Calculated properties

crystal & symmetry & case & theory & remark & result \\
\hline
α-As$_{2}$Se$_{3}$ & - & nitrogen interstitial ($\mathrm{N_{i}}$) & r2SCAN+rVV10 & - & nearest-neighbour N–Se distance, charge state -1 1.87 Å \\
sublimation Al2(C5H9O2)2(C4H9)4(s) → Al2(C5H9O2)2(C4H9)4(g) (C5H9O2 has SMILES [O-]CC1CCCO1, C4H9 has SMILES [CH2-]C(C)C) & - & P-1 molecular crystal with 1 formula unit in the primitive unit cell & r2SCAN+rVV10//rev-vdW-DF2 & the same calculation in rev-vdW-DF2 missed its lab check on differences between like compounds & sublimation energy at 0 K without ZPE 189.2 kJ mol⁻¹; heat of sublimation at 298 K (approximated as static energy − 2RT) 184.2 kJ mol⁻¹ \\
alpha-Al$_{2}$O$_{3}$ & R-3c, No. 167 & aluminum monovacancy complexed with a substitutional germanium impurity at the aluminum site (VAl–GeAl), charge -1, spin 1/2, about C1 symmetry, nucleus: O with 3 Al at 1.77 to 1.84 Å, 2.7 Å from the atom with the most spin & r2SCAN on HSE06 geometries & - & ¹⁷O quadrupole coupling constant 3.80 MHz; local spin population from Voronoi analysis 0.036 electrons \\
AlN & - & substitutional phosphorus impurity at the nitrogen site (PN), neutral charge state & PBEsol & - & on-site force constant of P along the softest direction 20.8 eV/Å²; P self-force constant in the principal direction of intermediate stiffness 21.9 eV/Å²; on-site IFC of P (stiffest axis) 21.9 eV/Å² \\
C & Fd-3m & Rh on C's site, charge +1, no free-carrier scattering, 1e20 defects/cm³ & HSE06 (partly with r2SCAN force constants) + T-matrix and Boltzmann transport & the same calculation in r2SCAN missed its lab check on dopants that give free carriers; from a small supercell, whose images affect the defect strongly & LTC at 300 K with a 20 nm boundary MFP 65.5 W m⁻¹ K⁻¹; LTC at 300 K with a 100 nm boundary MFP 185 W m⁻¹ K⁻¹; LTC at 300 K with a 1000 nm boundary MFP 369 W m⁻¹ K⁻¹ \\
quartz (SiO$_{2}$) & P3$_{2}$21, No. 154 & substitutional phosphorus impurity at the silicon site complexed with a substitutional magnesium impurity at the silicon site (PSi–MgSi), charge 0, spin 1/2, about C1 symmetry, nucleus: O with 1 Si at 1.56 Å and 1 Mg at 1.83 Å, 3.05 Å from the atom with the most spin & DD-PBE0 on HSE06 geometries & HSE06, which gave the structure, may spread the hole too far & ¹⁷O isotropic hyperfine coupling constant -0.87 MHz; axial component of the ¹⁷O hyperfine tensor, (A∥ − A$_{iso}$)/2 -1.85 MHz; ¹⁷O quadrupole coupling constant -2.62 MHz; local spin population from Voronoi analysis 0.009 electrons \\
alpha-quartz GeO$_{2}$ & - & hydrogen interstitial ($\mathrm{H_{i}}$), charge 0, spin 1/2, about C1 symmetry, nucleus: O with 2 Ge at 1.73 to 1.79 Å, 1.79 Å from the atom with the most spin & DD-PBE0 on HSE06 geometries & this charge is never the stable one & ¹⁷O isotropic hyperfine coupling constant -121 MHz; axial component of the ¹⁷O hyperfine tensor, (A∥ − A$_{iso}$)/2 -6.92 MHz; ¹⁷O quadrupole coupling constant -8.05 MHz; local spin population from Voronoi analysis 0.053 electrons \\
amorphous InGaZnO$_{4}$ surface bearing 6.9 OH groups per nm² & - & reaction O-Ga(NMe2)2* + H2O → O-Ga(NMe2)(OH)* + HNMe2 (co-reactant's ligand exchange; following O-H* + Ga(NMe2)3 → O-Ga(NMe2)2* + HNMe2; the grafted Ga is bonded to one O and one OH of the surface), surface cell area 1.16 nm² & ωB97M-V//r2SCAN+rVV10 & r2SCAN+rVV10 missed its lab check on barriers; a higher saddle may lie on the way; a lower path may exist; one patch of a glass that a learned potential made & E$_{a}$ from the adsorbed state 0.79 eV; transition-state energy relative to the separated reactants 0.16 eV; reverse activation barrier measured from the adsorbed final state 0.64 eV \\
bare NiSi(010), in the setting Pnma, whose b is the shortest axis & - & N atom (bonded to 2 H and C) of intact adsorbed aniline, coverage 0.89 per nm² & r2SCAN ΔSCF on r2SCAN+rVV10 geometries & not checked against measurements; the thin slab distorts; the surface is metastable, as it has a lower form & core-level N 1s binding-energy shift (relative to N bonded to 2 H and C in gaseous aniline, after adding the adsorbate-free surface's work function) -0.55 eV; initial-state part of the N 1s shift (relative to N bonded to 2 H and C in gaseous aniline, after adding the adsorbate-free surface's work function) 2.27 eV; final-state (screening) part of the N 1s shift (relative to N bonded to 2 H and C in gaseous aniline, after adding the adsorbate-free surface's work function) -2.82 eV \\
a free-standing (001) film of 6 cation layers cut from polar orthorhombic (Pca21) ZrO2 & - & polar axis c, with 4 H2O taken up on each face and 1 × (H⁺ taken off on the positive face and H⁺ added on the negative face) per 27 Å² cell & one-shot HSE06 on r2SCAN+rVV10 orbitals and geometries & not checked against measurements; rough, as the bare film leaves this phase & total adsorption energy E$_{ads}$ of H$_{2}$O per cell, referenced to the clean film (negative = exothermic) -7.219 eV \\
substitutional Ru at a top-layer Ni site of the Ni-terminated δ-Ni$_{2}$Si(100) surface & - & b < a < c setting & BEEF-vdW on rescaled rev-vdW-DF2 geometries & the same calculation in rev-vdW-DF2 missed its lab check on pure metals & segregation energy ΔE$_{seg}$ referenced to a like site 4.4 Å beneath the surface (negative values favour this site) 0.48 eV \\
zircon-type HfSiO$_{4}$ & - & silicon on the hafnium site (SiHf), charge 0, Cs symmetry, local vibrational mode: the highest of 4, mostly of atoms other than the defect's Si, in a phonon gap & r2SCAN & the structure may be metastable in r2SCAN & fraction of the mode's kinetic energy on one O atom 1.74 Å from the defect Si atom 0.12; fraction of the mode's kinetic energy on a nearby Si atom (largest contribution among 3 such atoms) 0.10; KE(O)/KE(mode) for O at 1.79 Å from defect Si (higher ratio of 2 such atoms) 0.09; E$_{kin}$(atom)/E$_{kin}$(mode) for one Si at 2.55 Å from the defect Si 0.08; fraction of the mode's kinetic energy on an O atom 1.79 Å from the defect's Si (smaller fraction of 2 such atoms) 0.08; fraction of the mode's kinetic energy on one O atom 1.89 Å from the defect Si atom 0.06 \\
single gas-phase pair of neutral Co and Pt atoms & - & lowest electronic state found, head-on collision, vs. center-of-mass energy & scalar-relativistic ωB97M-V & not checked against measurements & distance of closest approach at 300 eV 0.863 Å; distance of closest approach at 1000 eV 0.651 Å; distance of closest approach at 3000 eV 0.4757 Å \\
bare TiN(100) & - & reaction SiMe(NMe2)3 → C7H20N3Si* + H* (by C-H scission, on the surface's metal atoms; SiMe(NMe2)3 = tris(dimethylamino)(methyl)silane), 1.16 nm² cell & rev-vdW-DF2//r2SCAN+rVV10 & not checked against measurements & energy of the adsorbed products relative to the separated reactants -0.41 eV \\
GaN(0001) with three NH$_{2}$ and one NH$_{3}$ per four surface Ga atoms (one adsorbate on each) & - & band of the N-H stretch of hydrogen-bonded NH3 bonded to Ga (mixed with the N-H stretch of hydrogen-bonded NH2 bonded to Ga; the highest in wavenumber of 3 such; 3 modes per cell), 1.0 nm² supercell & r2SCAN+rVV10 & the slab has an unscreened polarization field & intensity-weighted mean harmonic frequency 3349 cm^-1; harmonic band position after H → D exchange 2459 cm^-1 \\
*Ta(CH$_{3}$)$_{3}$ → *Ta(CH$_{3}$)$_{2}$ + *CH$_{3}$ on the Si-terminated (10-12) facet of TaSi$_{2}$ & - & - & harmonic transition-state theory on rev-vdW-DF2 & this method missed its lab check on barriers; the surface itself rearranges & log₁₀ of the forward rate constant k$_{f}$ (s⁻¹) at 200 °C 9.2; log₁₀ of the forward rate constant k$_{f}$ (s⁻¹) at 300 °C 10.0; log₁₀ of the forward rate constant k$_{f}$ (s⁻¹) at 400 °C 10.6 \\
reaction N$_{2}$H$_{4}$* + Cl* → NH$_{2}$NH* + HCl* on the Mo(111) surface & - & - & harmonic transition-state theory on r2SCAN+rVV10//rev-vdW-DF2 & the same calculation in rev-vdW-DF2 missed its lab check on barriers; freeing the products takes more than this barrier; a reactant or product has no intact minimum & log10(k$_{f}$/s⁻¹) at 200 °C, per site at unit coverages -1.0; log10(k$_{f}$/s⁻¹) at 300 °C, per site at unit coverages 1.5; log10(k$_{f}$/s⁻¹) at 400 °C, per site at unit coverages 3.3 \\
a shorted capacitor of wurtzite AlN (0001) between NiO2-ended LaNiO3(001) electrodes & - & 8 cation planes thick, cubic perovskite LaNiO3 strained to fit the film, single domain & LDA on r2SCAN+rVV10 geometries & not checked against measurements; an electrode reconstructed; an interface reacted; sensitive to spin & E$_{z}$ in the film (+z along the out-of-plane polarization) 0.9 MV/cm \\
Ta$_{2}$N & P-31m, No. 162 & $\mathrm{Cl_{i}}$ migration, direction of highest diffusivity, parallel to the (001) plane, at equilibrium Cl replaces one N and pushes it off its site & r2SCAN + harmonic transition-state theory & not checked against measurements; the lowest interstitial has a host atom off its site, which may take a high barrier to reach; the small cell strains the saddle, raising its energy; most of the impurity would be trapped at vacancies, so a measured diffusivity would be lower; reaching this path from the most stable site may cost more & base-10 logarithm of the diffusivity D (m²/s) at 100 °C -14.4; base-10 logarithm of the diffusivity D (m²/s) at 400 °C -11.1; base-10 logarithm of the diffusivity D (m²/s) at 800 °C -9.5; Arrhenius activation energy E$_{a}$ of diffusion at 400 °C 0.55 eV; log10 of the diffusion pre-exponential factor D$_{0}$ (m²/s) at 400 °C -7.0 \\
gas-phase reaction SbH2(OtBu) → SbH + tBuOH & - & - & PBE0-D3(BJ) & not checked against measurements & ΔH$_{rxn}$ at 298 K 86.2 kJ mol⁻¹; ΔS of reaction at T = 298 K and p = 1 bar 144 J/(mol K) \\
interstitial F at the (101)[010] symmetric tilt grain boundary in θ-CuAl2 & - & 4.34 solute atoms per nm² & LAK + Landauer transport & the same calculation in r2SCAN missed its lab check on pure metals' clean boundaries; a lower structure of the clean boundary exists; the solute changed the boundary's structure; may not be converged & solute-induced increase in specific grain boundary resistance 0.485 fΩ m²; AR 1.16 fΩ m²; electron reflection coefficient R (mean) 52.7 %; area-normalized Landauer conductance 0.4533 ×10¹⁵ S/m² \\
fcc Li & - & - & RPBE & not checked against measurements & total Fermi surface area, summed over both spins 31.7 Å⁻²; v$_{F}$ (Fermi-surface average) 8.56 ×10⁵ m/s; density of states at the Fermi level 0.517 states/(eV atom) \\
buckled-dimer p(2×2) phase of the clean Si$_{0.5}$Ge$_{0.5}$ (100) face & - & reaction SiCl4 → SiCl3* + Cl*, 1.22 nm² surface unit cell & r2SCAN+rVV10 & one random arrangement of the alloy & length of the new Si-Ge bond in the product 2.36 Å; length of the new Cl-Si bond in the product 2.09 Å \\
CF$_{4}$ precursor or reactant on a fluorinated hexagonal wurtzite ZnO(10-10) surface with 11.9 fluorine atoms per nm² & - & molecular adsorption, coverage 0.75 nm⁻² & HSE06-D3//r2SCAN+rVV10 & not checked against measurements; the surface is metastable, as it has a lower form & adsorbate binding energy E$_{b}$ (more negative = stronger binding) -0.19 eV \\
the reaction CH2OH* → HCHO* + H* on Si-terminated Mo5Si3(110) & - & - & RPBE//rev-vdW-DF2 & - & forward barrier E$_{a}$,fwd, referenced to the adsorbed reactant 0.63 eV \\
N2O adsorbed on Si(100)-(2×1), with one F on each dimer atom & - & coverage 0.85 per nm², intact & r2SCAN+rVV10 & at best metastable, as a reacted form is lower in r2SCAN+rVV10 & closest-contact distance between adsorbate O and surface Si atoms not bonded to each other 3.06 Å; largest change in nitrogen-oxygen bond length on adsorption 0.009 Å; largest N-N bond length change, adsorbed minus free molecule -0.005 Å \\
reaction MnH(CO)2(g) + e⁻ → Mn(CO)2⁺(g) + H⁻(g) + e⁻ & - & - & r2SCAN-D4//ωB97X-D3(BJ) & not checked against measurements; a ground state's spin is unsure & thermochemical threshold E$_{th}$(0 K) 8.48 eV \\
perovskite SrHfO3 & - & (111) film at +2% biaxial strain, space group P21/c, pseudocubic axes a ≤ b ≤ c & r2SCAN+rVV10 & this method missed its lab check; r2SCAN+rVV10 missed a lab check of how strain shifts anatase's soft mode & frequency of the soft mode polarized along a 123 cm^-1; soft-mode frequency (E ∥ b) 123 cm^-1; soft-mode frequency (E ∥ c) 119 cm^-1; soft-mode dielectric strength normalised to the sum over all polar phonons (E ∥ a) 0.11; ratio of the soft-mode dielectric strength to the ionic permittivity along b 0.11; soft-mode fraction of the ionic dielectric constant along c 0.25 \\
bixbyite In$_{2}$O$_{3}$ & Ia-3, No. 206 & fluorine interstitial complexed with a substitutional tin impurity at the indium site ($\mathrm{F_{i}}$–$\mathrm{Sn_{In}}$), charge 0, on the In site with 6 O at 2.18 Å, atom: F with 4 In at 2.20 to 2.52 Å and 6 O at 2.44 to 2.61 Å, part of the defect & r2SCAN & - & QTAIM atomic charge of F in the ground state -0.81 e \\
the gas-phase dissociative ionization e⁻ + SnCl(NH2) → Sn(NH2) + Cl⁺ + 2 e⁻ & - & - & CCSD(T)//ωB97X-D3(BJ) & not checked against measurements & thermochemical threshold E$_{th}$(0 K) 16.97 eV \\
the gas-phase dissociation Si2H5Cl → SiH2ClSiH2 + H & - & parent molecule: chlorodisilane & r2SCAN-D4//ωB97X-D3(BJ) & not checked against measurements & D_0 3.57 eV \\
CoSi & P213 & free-standing 0.55 nm diameter [110] nanowire, 14 atoms per repeat, as Co7Si7 & r2SCAN & partly reconstructed from the ideal cut; magnetic here, unlike the bulk, perhaps spuriously & electronic DOS per atom at the Fermi energy (smearing applied, Fermi energy in the bandgap) 0.0470 states/(eV atom) \\